[RPBE] KRhP (P4/nmm), compare: mixture: RPBE band gap = 0.00 eV
[RPBE] W₂CO₂ (P6₃/mmc), compare: mixture: RPBE band gap = 0.00 eV
[RPBE] BaIn₂Te₄ (Cccm), compare: elements: RPBE band gap = 1.12 eV
[RPBE] Lu4Pd3 (I4/mmm), compare: mixture: RPBE band gap = 0.00 eV